We ran r2SCAN meta-GGA on Pt3Si in C2/m and found that its elastic constant (C46) is 5.6 GPa. When Na4GaBr5 in C2/m is calculated with r2SCAN+rVV10, the volume is 26.6 Å³/atom. When ScHfNiCu in F-43m is calculated with r2SCAN meta-GGA, the states at the Fermi level is 0.60 per eV per atom. When La2YNi2B2N3 in I4/mmm is calculated with r2SCAN meta-GGA, the shear modulus is 70.6 GPa, the Young's modulus is 184 GPa, the Poisson ratio is 0.31, the density is 6.80 g/cm³, the hydrostatic bulk modulus is 158 GPa and the universal anisotropy index is 0.98.